Q: What does LAK give for Sc2InAl3N6 (C2/m, No. 12)?
A: The hole effective mass mh* harmonically averaged over directions is 0.494 mₑ.

Task: estimate the DFT (PBEsol) result for ordered NiSi0.25Ge0.75 (Pm, No. 6).
Answer: ρ_calc 7.799 g/cm³, average nearest-neighbor distance 2.310 Å, unit-cell parameter a 5.299 Å, b lattice parameter 3.395 Å, c lattice constant 5.689 Å and conventional-cell β 90.07 deg

Q: What does DFT (PBEsol) give for BaSb2O6 (P-31m) (remark: without LO-TO splitting)?
A: The top zone-centre optical mode is 643 cm⁻¹.

Task: estimate the PET-MAD-S 1.6 (machine-learned potential) result for an isolated sheet of TaWS4 (under an in-plane biaxial strain of +1.5%).
Answer: energy difference ΔE with respect to the unstrained lattice 6.446 meV/atom and average in-plane stress (tensile positive) 2.174 N/m

Task: estimate the SevenNet-l3i5 (machine-learned potential) result for ordered AlP0.25As0.75 (Cm, No. 8).
Answer: volume 22.7 Å³ per atom

Q: What does DFT (PBE) give for MnPt3 (Pm-3m, No. 221) (constrained to the MnNi3 lattice)?
A: The density of states within about 0.2 eV of the Fermi energy is 0.792 states/eV per atom, the average band velocity magnitude at EF is 4.324 10⁵ m/s, the spin polarization near the Fermi level is 44.69 % and the largest on-site spin moment is 3.063 μ_B.
Experiment gives unstrained MnPt3 (Cu3Au type, Pm-3m) an ordered moment of 3.6 μB (for Mn, 77 K, atomically ordered).

Q: What does DFT-LDA give for ordered CoGe0.25Si0.75 (R3, No. 146)?
A: The E_form is -0.63 eV/atom.

Q: What does PBE+D3(BJ) give for ZrVS4 (P-3m1) (+1% biaxial strain in the (0001) plane, other dimensions held)?
A: The average nearest-neighbor distance is 2.469 Å, the shortest bond length from Zr to its first coordination sphere is 2.528 Å and the maximum distance from Zr to its first-shell neighbors is 2.528 Å.

Task: estimate the DFT (PBEsol) result for ordered Hg0.5Zn0.5PtF6 (P-1, No. 2).
Answer: Debye temperature ΘD from the average sound velocity 249.9 K

Q: What does PBE0@PBE give for Li8HfO6 (R-3, No. 148) (-2.4% (11-20) biaxial strain)?
A: The calculated electronic band gap is 8.05 eV.

Q: What does DFT (PBE) give for Li2NiH4 (I4/mmm)?
A: The electron band mass is 0.42 mₑ.

Task: estimate the vdW-DF2 result for W2MoO9 (Cmmm, No. 65) (under uniaxial strain of +0.75% in the [010] direction) (remark: doubtful: the gap is so narrow that the bands may be inverted).
Answer: hole effective mass mh* harmonically averaged over directions 1.923 mₑ

Task: estimate the r2SCAN meta-GGA result for ordered Ge0.25Si0.75 (Cmcm, No. 63) (under uniaxial strain of +1.5% in the [001] direction).
Answer: unit-cell parameter a 7.760 Å, b lattice parameter 10.92 Å, c lattice constant 3.942 Å, ρ_calc 3.120 g/cm³, average nearest-neighbor distance 2.365 Å and shortest bond length from Ge to its first coordination sphere 2.405 Å

Task: estimate the DFT (PBEsol) result for Ba3Zr2TiO9 (P4/mmm).
Answer: calculated electronic band gap 1.86 eV

Task: estimate the AM05 result for an isolated sheet of GeSe.
Answer: electron affinity χ 3.35 eV

Task: estimate the DFT (PBE) result for Nb6CoZn6 (R-3m, No. 166).
Answer: net magnetic moment μ 0.13 μ_B/atom

Task: estimate the DFT (PBEsol) result for Ti3V2N5 (R-3m, No. 166) (under uniaxial strain of +2% in the [0001] direction).
Answer: volume 9.0 Å³ per atom

Task: estimate the GFN1-xTB (tight binding) result for TiS3 (P21/m, No. 11) (-1.5% (001) biaxial strain).
Answer: electron band mass 0.37 mₑ

Task: estimate the SevenNet-l3i5 (machine-learned potential) result for W2TiRuO8 (P2/m, No. 10) (remark: doubtful: it relaxed to a cell whose proportions differ from the given one's by over 8%).
Answer: shear modulus (VRH average) 58.72 GPa and Young's modulus (Voigt–Reuss–Hill average) 161.2 GPa

Q: What does PBE+U give for Ca2V2O7 (P-1, No. 2)?
A: The net magnetic moment μ is 0.00 μ_B/atom.

Q: What does DFT (PBEsol) give for ordered ZnS0.25Se0.75 (Cm, No. 8)?
A: The volume is 21.6 Å³ per atom.

Q: What does PBE+D3(BJ) give for MoReS2Se2 (P-6m2, No. 187) (+1.6% (0001) biaxial strain)?
A: The density of states within about 0.2 eV of the Fermi energy is 0.473 states/eV per atom, the energy difference ΔE with respect to the unstrained lattice is 4.781 meV/atom and the average in-plane stress (σxx + σyy)/2 (tensile > 0) is 2.539 GPa.

Task: estimate the PBE0@PBE result for a sheet of WMoSe4 (+2% biaxial strain in its plane).
Answer: electron affinity χ 3.45 eV

Task: estimate the DFT (PBEsol) result for HgSO4 (F-43m, No. 216).
Answer: softest optical mode frequency at q = 0 (negative if unstable) -150.2 cm⁻¹ and average high-frequency dielectric constant 2.330